PBEsol run on Ti6CN5 (P2/m), neutral C-on-N antisite (site 3 of 3), 24-atom cell finished: mean outward relaxation of the nearest neighbours around the defect = -0.006 Å, maximum atomic displacement in the host lattice = 0.015 Å
PBEsol run on FeMgF4 (Cmmm), neutral missing Fe atom, periodic cell with 24 atoms finished: mean outward relaxation of the nearest neighbours around the defect = 0.122 Å, maximum atomic displacement in the host lattice = 0.201 Å
PBE run on ZrSiO4 (F-43m), neutral missing Si atom, periodic cell with 24 atoms finished: mean outward relaxation of the nearest neighbours around the defect = -0.040 Å, maximum atomic displacement in the host lattice = 0.952 Å
rev-vdW-DF2 run on MoSeTe (P63mc), neutral missing Te atom, periodic cell with 24 atoms finished: mean outward relaxation of the nearest neighbours around the defect = -0.072 Å, maximum atomic displacement in the host lattice = 0.089 Å